Calculated properties

When rhombohedral GeSiO₄ (R3) (compare: mixture) is calculated with PBE against the same mixture, the ΔE_PBE vs. competing-phase mixture is 9 meV/atom.
We ran PBE against the same mixture on Li2MnO2 (P-3m1) (compare: mixture) and found that its ΔE_PBE vs. competing-phase mixture is 153 meV/atom.
When Na3AsF6 (C2/m) (compare: mixture) is calculated with PBE against the same mixture, the ΔE_PBE vs. competing-phase mixture is 32 meV/atom.
We ran PBE against the same mixture on KAu3Se2 (P-3m1) (compare: mixture) and found that its ΔE_PBE vs. competing-phase mixture is -34 meV/atom.
When tetragonal (PH₄)(HF₂) (P-42₁m) (compare: mixture) is calculated with PBE against the same mixture, the ΔE_PBE vs. competing-phase mixture is 15 meV/atom.
When demicheleite-(Cl) (bismuth sulfochloride) (compare: mixture) is calculated with PBE against the same mixture, the ΔE_PBE vs. competing-phase mixture is -40 meV/atom.
When monoclinic BaCu₂Sn₂ (C2/m) (compare: mixture) is calculated with PBE against the same mixture, the ΔE_PBE vs. competing-phase mixture is 5 meV/atom.
When YPt2Pb (P63/mmc) (compare: mixture) is calculated with PBE against the same mixture, the ΔE_PBE vs. competing-phase mixture is 72 meV/atom.
When tetragonal Fr₂GeRnF₆ (I4/mmm) (compare: mixture) is calculated with PBE against the same mixture, the ΔE_PBE vs. competing-phase mixture is 25 meV/atom.
When cubic NaCu₃O₄ (Pm-3n) (compare: mixture) is calculated with PBE against the same mixture, the ΔE_PBE vs. competing-phase mixture is 26 meV/atom.
When orthorhombic U₂Co₅B₄ (Fmmm) (compare: mixture) is calculated with PBE against the same mixture, the ΔE_PBE vs. competing-phase mixture is 57 meV/atom.
When CsGeF3 (R3m) (compare: mixture) is calculated with PBE against the same mixture, the ΔE_PBE vs. competing-phase mixture is 32 meV/atom.
We ran PBE against the same mixture on orthorhombic SrCa₂Zr₂O₇ (Cmc2₁) (compare: mixture) and found that its ΔE_PBE vs. competing-phase mixture is 17 meV/atom.
We ran PBE against the same mixture on PbZrO3 (R3c) (compare: mixture) and found that its ΔE_PBE vs. competing-phase mixture is 20 meV/atom.
When rhombohedral GdTa₄C₅ (R-3m) (compare: mixture) is calculated with PBE against the same mixture, the ΔE_PBE vs. competing-phase mixture is -2 meV/atom.
We ran PBE against the same mixture on tetragonal BaMnON (P4/nmm) (compare: mixture) and found that its ΔE_PBE vs. competing-phase mixture is 12 meV/atom.
We ran PBE against the same mixture on orthorhombic MgTi₂Rh₅Pd₄ (Pmm2) (compare: mixture) and found that its ΔE_PBE vs. competing-phase mixture is 27 meV/atom.
When orthorhombic zinc metasilicate (Cmme) (compare: mixture) is calculated with PBE against the same mixture, the ΔE_PBE vs. competing-phase mixture is 30 meV/atom.
We ran PBE against the same mixture on triclinic Na₃BiCdO₅ (P-1) (compare: mixture) and found that its ΔE_PBE vs. competing-phase mixture is 0.0 meV/atom.
When hexagonal ZrTa₂B₆ (P6₃/mmc) (compare: mixture) is calculated with PBE against the same mixture, the ΔE_PBE vs. competing-phase mixture is 23 meV/atom.
We ran PBE against the same mixture on Ir3Si (I4/mcm) (compare: mixture) and found that its ΔE_PBE vs. competing-phase mixture is 12 meV/atom.
We ran PBE against the same mixture on tetragonal ZrTa₂ReOs₂ (P4/mmm) (compare: mixture) and found that its ΔE_PBE vs. competing-phase mixture is 25 meV/atom.
When monoclinic Na₃InThO₅ (Cm) (compare: mixture) is calculated with PBE against the same mixture, the ΔE_PBE vs. competing-phase mixture is 62 meV/atom.
We ran PBE against the same mixture on monoclinic LaWO₃N (Cc) (compare: mixture) and found that its ΔE_PBE vs. competing-phase mixture is 28 meV/atom.
We ran PBE against the same mixture on monoclinic Pt₂C₂O₂Cl₃ (Cm) (compare: mixture) and found that its ΔE_PBE vs. competing-phase mixture is 93 meV/atom.
When CoSnO3 (R-3) (compare: mixture) is calculated with PBE against the same mixture, the ΔE_PBE vs. competing-phase mixture is 173 meV/atom.
When tetragonal NaOs₂P₂ (I4/mmm) (compare: mixture) is calculated with PBE against the same mixture, the ΔE_PBE vs. competing-phase mixture is 43 meV/atom.
When hexagonal ThOs₃B₂ (P6/mmm) (compare: mixture) is calculated with PBE against the same mixture, the ΔE_PBE vs. competing-phase mixture is 62 meV/atom.
We ran PBE against the same mixture on monoclinic ReO₃Br (Cm) (compare: mixture) and found that its ΔE_PBE vs. competing-phase mixture is 33 meV/atom.
When hexagonal Al₅C₃N (P6₃mc) (compare: mixture) is calculated with PBE against the same mixture, the ΔE_PBE vs. competing-phase mixture is 49 meV/atom.
When Y3Ag3Sn2Se8 (R-3m) (compare: mixture) is calculated with PBE against the same mixture, the ΔE_PBE vs. competing-phase mixture is 51 meV/atom.
When AuAsTe (P212121) (compare: mixture) is calculated with PBE against the same mixture, the ΔE_PBE vs. competing-phase mixture is 22 meV/atom.